Simulation summary

According to DFT (r2SCAN), IrLa4Ru in Cmmm, No. 65 has a 5d-projected electron count per Ir site in the occupied bands of 8.0 and a mean energy of the filled iridium 5d states measured from the Fermi level of -2.93 eV.
According to DFT (r2SCAN), Pt5Ru4V4 in I4/m, No. 87 has a 3d-projected electron count per V site in the occupied bands of 3.8, a mean energy of the filled vanadium 3d states measured from the Fermi level of -2.20 eV, a 4d-projected electron count per Ru site in the occupied bands of 7.3, a mean energy of the filled ruthenium 4d states measured from the Fermi level of -2.87 eV, a 5d-projected electron count per Pt site in the occupied bands of 8.9 and a mean energy of the filled platinum 5d states measured from the Fermi level of -4.27 eV.
According to DFT (r2SCAN), AgAl3Ga3 in P-1, No. 2 has a 3p-projected electron count per Al site in the occupied bands of 2.0 and a mean energy of the filled aluminum 3p states measured from the Fermi level of -4.60 eV.
At the DFT (r2SCAN) level, La2Ni3AuGa4 in P-4m2 shows a 5d-projected electron count per La site in the occupied bands of 2.2, a mean energy of the filled lanthanum 5d states measured from the Fermi level of -2.52 eV, a 4f-projected electron count per La site in the occupied bands of 0.2, a mean energy of the filled lanthanum 4f states measured from the Fermi level of -1.62 eV, a 3d-projected electron count per Ni site in the occupied bands of 8.9 and a mean energy of the filled nickel 3d states measured from the Fermi level of -1.68 eV.
At the r²SCAN+rVV10 level, C24H34Cl4N2O4Ti in P-1, No. 2 shows a 2p-projected electron count per N site in the occupied bands of 3.5, a N 2p-band center vs. VBM (occupied states) of -6.45 eV, a 1s-projected electron count per H site in the occupied bands of 0.7, a H 1s-band center vs. VBM (occupied states) of -5.34 eV, a 3d-projected electron count per Ti site in the occupied bands of 2.1 and a Ti 3d-band center vs. VBM (occupied states) of -3.10 eV.
According to r²SCAN+U, Zn2FeAl3O8 in R-3m has a 2p-projected electron count per O site in the occupied bands of 5.2 and an O 2p-band center vs. VBM (occupied states) of -3.27 eV.
According to r²SCAN+rVV10, C12H12N4NiO4 in Fddd, No. 70 has a 2p-projected electron count per N site in the occupied bands of 3.9, a N 2p-band center vs. VBM (occupied states) of -5.35 eV, a 1s-projected electron count per H site in the occupied bands of 0.6 and a H 1s-band center vs. VBM (occupied states) of -6.93 eV.
At the r²SCAN+U level, CuO6PdTe in C2/c, No. 15 shows a 5p-projected electron count per Te site in the occupied bands of 1.2, a Te 5p-band center vs. VBM (occupied states) of -5.92 eV, a 2p-projected electron count per O site in the occupied bands of 4.9 and an O 2p-band center vs. VBM (occupied states) of -3.25 eV.
According to DFT (r2SCAN), La2CuN in Cmcm has a 5d-projected electron count per La site in the occupied bands of 1.9, a mean energy of the filled lanthanum 5d states measured from the Fermi level of -2.13 eV, a 4f-projected electron count per La site in the occupied bands of 0.2, a mean energy of the filled lanthanum 4f states measured from the Fermi level of -2.14 eV, a 3d-projected electron count per Cu site in the occupied bands of 9.7 and a mean energy of the filled copper 3d states measured from the Fermi level of -3.33 eV.
At the DFT (r2SCAN) level, Ag2La6Pd in Amm2, No. 38 shows a 4d-projected electron count per Ag site in the occupied bands of 9.7 and a mean energy of the filled silver 4d states measured from the Fermi level of -4.93 eV.
At the DFT (r2SCAN) level, AsPd5Ta in P4/mmm, No. 123 shows a 4p-projected electron count per As site in the occupied bands of 3.6 and a mean energy of the filled arsenic 4p states measured from the Fermi level of -4.86 eV.
According to r²SCAN+rVV10, Na3Se6Sn2U in C2/m, No. 12 has a 4p-projected electron count per Se site in the occupied bands of 4.6 and a Se 4p-band center vs. VBM (occupied states) of -2.49 eV.
At the DFT (r2SCAN) level, As2BrGd5O10 in C2/m, No. 12 shows a 5d-projected electron count per Gd site in the occupied bands of 1.2, a Gd 5d-band center vs. VBM (occupied states) of -3.08 eV, a 4f-projected electron count per Gd site in the occupied bands of 7.1, a Gd 4f-band center vs. VBM (occupied states) of -3.06 eV, a 4s-projected electron count per As site in the occupied bands of 1.3 and an As 4s-band center vs. VBM (occupied states) of -6.96 eV.
According to DFT (r2SCAN), Ga2Pd5Sn in I4/mcm, No. 140 has a 4d-projected electron count per Pd site in the occupied bands of 9.3, a mean energy of the filled palladium 4d states measured from the Fermi level of -3.14 eV, a 4s-projected electron count per Ga site in the occupied bands of 1.1, a mean energy of the filled gallium 4s states measured from the Fermi level of -7.27 eV, a 4p-projected electron count per Ga site in the occupied bands of 2.1 and a mean energy of the filled gallium 4p states measured from the Fermi level of -3.88 eV.
According to r²SCAN+rVV10, Ba2BiS5Sb in Cmc21, No. 36 has a 5p-projected electron count per Ba site in the occupied bands of 6.0, a Ba 5p-band center vs. VBM (occupied states) of -13.32 eV, a 6s-projected electron count per Bi site in the occupied bands of 2.0, a Bi 6s-band center vs. VBM (occupied states) of -11.07 eV, a 6p-projected electron count per Bi site in the occupied bands of 2.2 and a 5s-projected electron count per Sb site in the occupied bands of 1.9.
According to DFT (r2SCAN), As4Hf2NiPd3Zr in Pm, No. 6 has a 5d-projected electron count per Hf site in the occupied bands of 3.0, a mean energy of the filled hafnium 5d states measured from the Fermi level of -3.32 eV, a 4d-projected electron count per Zr site in the occupied bands of 3.1, a mean energy of the filled zirconium 4d states measured from the Fermi level of -3.03 eV, a 3d-projected electron count per Ni site in the occupied bands of 8.9 and a mean energy of the filled nickel 3d states measured from the Fermi level of -2.18 eV.
According to DFT (r2SCAN), Fe9HfLa2 in R-3m, No. 166 has a 5d-projected electron count per La site in the occupied bands of 2.9, a mean energy of the filled lanthanum 5d states measured from the Fermi level of -2.32 eV, a 4f-projected electron count per La site in the occupied bands of 0.2, a mean energy of the filled lanthanum 4f states measured from the Fermi level of -1.61 eV, a 5d-projected electron count per Hf site in the occupied bands of 3.0 and a mean energy of the filled hafnium 5d states measured from the Fermi level of -2.44 eV.
According to DFT (r2SCAN), LaPd2Sb in R-3m, No. 166 has a 5s-projected electron count per Sb site in the occupied bands of 1.5, a mean energy of the filled antimony 5s states measured from the Fermi level of -10.28 eV, a 5p-projected electron count per Sb site in the occupied bands of 3.6 and a mean energy of the filled antimony 5p states measured from the Fermi level of -3.51 eV.
At the r²SCAN+rVV10 level, C8H9NO in P-1 shows a 2p-projected electron count per N site in the occupied bands of 3.6 and a N 2p-band center vs. VBM (occupied states) of -5.99 eV.
According to r²SCAN+U, Cr2O6SnZn in R3, No. 146 has a 5p-projected electron count per Sn site in the occupied bands of 0.9, a Sn 5p-band center vs. VBM (occupied states) of -4.80 eV, a 2p-projected electron count per O site in the occupied bands of 5.1 and an O 2p-band center vs. VBM (occupied states) of -3.45 eV.
According to r²SCAN+rVV10, Ce2Cs3PaSe6 in C2/m, No. 12 has a 5p-projected electron count per Cs site in the occupied bands of 6.0, a mean energy of the filled cesium 5p states measured from the Fermi level of -10.38 eV, a 5d-projected electron count per Ce site in the occupied bands of 1.7, a 4f-projected electron count per Ce site in the occupied bands of 1.3, a mean energy of the filled cerium 4f states measured from the Fermi level of -0.81 eV and a 6d-projected electron count per Pa site in the occupied bands of 2.3.
At the DFT (r2SCAN) level, Ba2Pt6SnSb in C2/m shows a 5p-projected electron count per Sn site in the occupied bands of 2.9, a mean energy of the filled tin 5p states measured from the Fermi level of -3.67 eV, a 5s-projected electron count per Sb site in the occupied bands of 1.6, a mean energy of the filled antimony 5s states measured from the Fermi level of -10.55 eV, a 5p-projected electron count per Sb site in the occupied bands of 3.5 and a mean energy of the filled antimony 5p states measured from the Fermi level of -4.24 eV.
At the DFT (r2SCAN) level, Al3Ca2GePt4 in P-4m2, No. 115 shows a 5d-projected electron count per Pt site in the occupied bands of 9.1, a mean energy of the filled platinum 5d states measured from the Fermi level of -3.95 eV, a 3p-projected electron count per Al site in the occupied bands of 2.3, a mean energy of the filled aluminum 3p states measured from the Fermi level of -3.59 eV, a 4s-projected electron count per Ge site in the occupied bands of 1.4 and a mean energy of the filled germanium 4s states measured from the Fermi level of -9.15 eV.
According to DFT (r2SCAN), Ni12Sc in I4/mmm, No. 139 has a 3d-projected electron count per Sc site in the occupied bands of 1.8, a mean energy of the filled scandium 3d states measured from the Fermi level of -2.71 eV, a 3d-projected electron count per Ni site in the occupied bands of 8.8 and a mean energy of the filled nickel 3d states measured from the Fermi level of -2.30 eV.
At the DFT (r2SCAN) level, GaPdV6 in Pm-3, No. 200 shows a 3d-projected electron count per V site in the occupied bands of 3.9, a mean energy of the filled vanadium 3d states measured from the Fermi level of -1.58 eV, a 4d-projected electron count per Pd site in the occupied bands of 9.1, a mean energy of the filled palladium 4d states measured from the Fermi level of -4.51 eV, a 4s-projected electron count per Ga site in the occupied bands of 1.2 and a mean energy of the filled gallium 4s states measured from the Fermi level of -7.43 eV.
According to r²SCAN+rVV10, BrClInTl in R3m, No. 160 has a 4p-projected electron count per Br site in the occupied bands of 5.3, a Br 4p-band center vs. VBM (occupied states) of -2.78 eV, a 3p-projected electron count per Cl site in the occupied bands of 5.4 and a Cl 3p-band center vs. VBM (occupied states) of -3.11 eV.
According to r²SCAN+rVV10, C22H28Ag2N4O10S2 in P-1 has a 4d-projected electron count per Ag site in the occupied bands of 9.8, an Ag 4d-band center vs. VBM (occupied states) of -1.93 eV, a 2p-projected electron count per C site in the occupied bands of 2.8, a C 2p-band center vs. VBM (occupied states) of -5.21 eV, a 2p-projected electron count per O site in the occupied bands of 4.9 and an O 2p-band center vs. VBM (occupied states) of -3.60 eV.
At the DFT (r2SCAN) level, In3IrY8 in P63mc, No. 186 shows a 4d-projected electron count per Y site in the occupied bands of 2.0, a mean energy of the filled yttrium 4d states measured from the Fermi level of -1.66 eV, a 5d-projected electron count per Ir site in the occupied bands of 7.9, a mean energy of the filled iridium 5d states measured from the Fermi level of -2.82 eV, a 5s-projected electron count per In site in the occupied bands of 1.2 and a mean energy of the filled indium 5s states measured from the Fermi level of -5.85 eV.
At the DFT (r2SCAN) level, Ir3SiY2 in P63/mmc, No. 194 shows a 4d-projected electron count per Y site in the occupied bands of 2.2, a mean energy of the filled yttrium 4d states measured from the Fermi level of -2.80 eV, a 5d-projected electron count per Ir site in the occupied bands of 8.0, a mean energy of the filled iridium 5d states measured from the Fermi level of -2.92 eV, a 3p-projected electron count per Si site in the occupied bands of 2.8 and a mean energy of the filled silicon 3p states measured from the Fermi level of -4.39 eV.
According to DFT (r2SCAN), Ce3NOS2 in C2/m, No. 12 has a 2p-projected electron count per N site in the occupied bands of 3.8, a mean energy of the filled nitrogen 2p states measured from the Fermi level of -3.12 eV, a 3p-projected electron count per S site in the occupied bands of 4.7 and a mean energy of the filled sulfur 3p states measured from the Fermi level of -4.02 eV.
According to DFT (r2SCAN), Ni9S2Sn2 in I-4m2, No. 119 has a 3d-projected electron count per Ni site in the occupied bands of 8.9, a mean energy of the filled nickel 3d states measured from the Fermi level of -2.01 eV, a 5s-projected electron count per Sn site in the occupied bands of 1.4, a mean energy of the filled tin 5s states measured from the Fermi level of -8.84 eV, a 5p-projected electron count per Sn site in the occupied bands of 3.0 and a mean energy of the filled tin 5p states measured from the Fermi level of -4.68 eV.
According to DFT (r2SCAN), MnMo2NSn in P4/mmm, No. 123 has a 5p-projected electron count per Sn site in the occupied bands of 2.8, a mean energy of the filled tin 5p states measured from the Fermi level of -4.06 eV, a 2p-projected electron count per N site in the occupied bands of 4.1 and a mean energy of the filled nitrogen 2p states measured from the Fermi level of -6.48 eV.